DFT results

AlMgNiRu (F-43m), (110) surface, slab thickness = 16.8 Å by MVS (remark: doubtful) => average DOS within approximately ±0.2 eV of the Fermi level 0.567 states/eV per atom